Simulation summary

Task: estimate the rev-vdW-DF2//r2SCAN+rVV10 result for the reaction Ge2H6(g) → GeH3* + GeH3* (dissociative adsorption) at two top atoms that face each other across a trough (bare Si and bare Si) on H-covered Si(110) surface, apart from the reacting sites (1.25 nm² cell) (remark: not checked against measurements).
Answer: adsorption energy before reaction (negative if bound) -0.50 eV and reaction energy (from the separated reactants to the product) -2.33 eV